First-principles data

a-HfO2 with OH coverage of 6.7 nm⁻², O atom (in ClOS; bonded to S, and to Hf of the surface) of reacted SOCl2 (split into ClO2S (with O from the slab, on Hf) and Cl (on Hf)), coverage 0.84 × 10¹⁴ cm⁻² by r2SCAN on r2SCAN+rVV10 geometries (remark: one small patch, and a learned potential made the glass; other products may be lower) => ground-state partial charge on O from Bader analysis -1.32 e, Q_Bader of O (final state, incl. core-hole charge) -0.78 e, increase in the adsorbate's Bader electron population with the core hole (an overestimate of the charge transfer) 0.28
InGaZnO4 (IGZO) (space group P2/m), hydrogen–zinc defect pair (H_i–Zn_Ga), Ga and Zn ordered in rows, charge 0, atom: O with 1 H at 0.97 Å and 3 Zn at 2.00 to 2.10 Å, 1.0 Å from the defect by DFT-r2SCAN => ground-state q_Bader(O) -1.31 e, O Bader charge variation ΔQ with respect to the perfect lattice -0.01 e
(101) face of alpha-cristobalite SiO2 carrying 4.9 hydroxyls per square nanometre as single silanols, surface O atom (bonded to Si, and to Si of the adsorbate; 0.4 Å below the adsorbate-free surface's top heavy atom) beside the adsorbed product of the step O-SiPh(OMe)2* + H2O → O-SiPh(OH)(OMe)* + MeOH (earlier: SiPh(OMe)3 binds at O-H and loses OMe as MeOH), coverage 0.61 × 10¹⁴ cm⁻² by r2SCAN on r2SCAN+rVV10 geometries (remark: the product may have lower forms) => ground-state partial charge on O from Bader analysis -1.63 e, Q_Bader of O (final state, incl. core-hole charge) -0.91 e
β-gallia (space group C2/m), hydrogen–hydrogen defect pair (H_i–H_i), charge 0, atom: O with 3 Ga at 1.83 to 1.94 Å, 1.9 Å from the defect by DFT-r2SCAN => ground-state q_Bader(O) -1.30 e, O Bader charge variation ΔQ with respect to the perfect lattice 0.00 e
hydroxylated α-Al2O3(0001) (15.3 bridging OH/nm²), surface O atom (bonded to 2 H and 2 Al; donating 3 H bonds to O, donating an H bond to S; level with the adsorbate-free surface's top heavy atom) beside reacted MeSO3H (split into CH3O3S (with no bond to the surface) and H (on O)), coverage 0.73 × 10¹⁴ cm⁻² by r2SCAN on r2SCAN+rVV10 geometries (remark: other products may be lower) => ground-state partial charge on O from Bader analysis -1.49 e, Q_Bader of O (final state, incl. core-hole charge) -0.95 e
wurtzite ZnO (space group P63mc), Li on Zn's site next to a vacancy of O, charge +1, atom: O with 1 Li at 1.87 Å and 3 Zn at 1.93 to 1.95 Å, 1.9 Å from the defect by DFT-r2SCAN => ground-state q_Bader(O) -1.31 e, O Bader charge variation ΔQ with respect to the perfect lattice -0.04 e
monoclinic ZrO2 (space group P21/c), vacancy of O next to interstitial H, charge +1, on the O site with 3 Zr at 2.05 to 2.16 Å by DFT-r2SCAN (remark: the H fills the vacancy) => O Bader charge (one atom, 2.9 Å from the defect center) -1.36 e, average Bader charge of 2 O atoms 3.0 Å from the defect center -1.36 e, O Bader charge (one atom, 3.3 Å from the defect center) -1.36 e, O Bader charge (one atom, 3.6 Å from the defect center) -1.35 e, Zr Bader charge (one atom, 3.6 Å from the defect center) 2.66 e, O Bader charge (one atom, 4.0 Å from the defect center) -1.34 e
Si(100)-(2×1), with one Cl on each dimer atom, O atom (in C4H12HfO4; bonded to C and Hf, and to Si of the surface; one of 2 alike) of reacted Hf(OMe)4 (turned into C4H12Cl2HfO4 (with Cl2 from the slab, on Si)), coverage 0.85 per nm² by r2SCAN on r2SCAN+rVV10 geometries (remark: other products may be lower) => ground-state partial charge on O from Bader analysis -1.40 e, Q_Bader of O (final state, incl. core-hole charge) -0.83 e, increase in the adsorbate's Bader electron population with the core hole (an overestimate of the charge transfer) 0.23, spread of the O 1s initial-state shifts across like atoms (highest minus lowest) 0.10 eV
InN (space group P63mc), O on N's site at the I1 stacking fault on (0001), charge +1 by DFT-r2SCAN => Bader charge of O at the site nearest the fault plane -1.30 e, shortest interatomic distance from O at the site adjacent to the fault plane (closest site) 2.233 Å, oxygen Bader net charge away from the fault (bulk-like site) -1.31 e, distance between O and its closest neighboring atom, far from the fault 2.232 Å
Ir(111), with a quarter layer of O in fcc hollows (2×2), surface O atom (bonded to 3 Ir, and to Ti of the adsorbate; 0.1 Å above the adsorbate-free surface's top heavy atom) beside intact adsorbed TiCl4, coverage 0.98 per nm² by r2SCAN on r2SCAN+rVV10 geometries => ground-state partial charge on O from Bader analysis -0.97 e, Q_Bader of O (final state, incl. core-hole charge) -0.71 e
HfZrO4 (HZO) (space group Pc), silicon at the hafnium position (Si_Hf), defect with net charge 0 in the polar orthorhombic polymorph, (001) planes occupied alternately by hafnium and zirconium by DFT-r2SCAN => O Bader charge (one atom, 3.4 Å from the defect center) -1.32 e, Hf Bader charge (one atom, 3.4 Å from the defect center) 2.63 e, average Bader charge of 2 Zr atoms 3.5 Å from the defect center 2.67 e, average Bader charge of 2 Zr atoms 3.9 Å from the defect center 2.68 e
bare Ru(0001), O atom (in O2Ru; bonded to Ru) of reacted RuO4 (split into O2Ru (on Ru) and 2 × O (on Ru)), coverage 0.99 per nm² by r2SCAN on r2SCAN+rVV10 geometries (remark: other products may be lower) => ground-state partial charge on O from Bader analysis -0.64 e, Q_Bader of O (final state, incl. core-hole charge) -0.52 e, increase in the adsorbate's Bader electron population with the core hole (an overestimate of the charge transfer) 0.95
W(110)/a-Al2O3/W(110), O atom (bonded to 4 Al at 1.87 to 2.05 Å; 3.7 Å into the amorphous Al2O3 from the electrode's outer plane) in a stack by DFT-r2SCAN (remark: one small model of the interface; the stack has a lower, rebuilt form) => Bader partial charge q of oxygen (ground state) -1.73 e, electron gain on the core-hole atom in bands within about 1 eV of the Fermi level 0.00
A-lanthanum(III) oxide, silicon at the lanthanum position (Si_La), in the q = -1 charge state by DFT-r2SCAN => average Bader charge of 2 O atoms 3.9 Å from the defect center -1.36 e, La Bader charge (one atom, 3.9 Å from the defect center) 2.10 e, average Bader charge of 2 La atoms 4.0 Å from the defect center 2.10 e
anatase (titania), fluorine–aluminum defect pair (F_O–Al_Ti), in the q = 0 charge state by DFT-r2SCAN => O Bader charge (one atom, 4.8 Å from the defect center) -1.15 e, Ti Bader charge (one atom, 5.3 Å from the defect center) 2.32 e
hydroxylated MgO(111) surface with 13.1 bridging OH groups per nm², O atom (in CH3O3S; bonded to S; accepting an H bond from O; one of 2 alike) of the adsorbed product of the step OH* + MeSO3H → O3SMe* + H2O, coverage 1.09 × 10¹⁴ cm⁻² by r2SCAN on r2SCAN+rVV10 geometries (remark: the product may have lower forms) => ground-state partial charge on O from Bader analysis -1.36 e, Q_Bader of O (final state, incl. core-hole charge) -0.75 e, increase in the adsorbate's Bader electron population with the core hole (an overestimate of the charge transfer) 0.11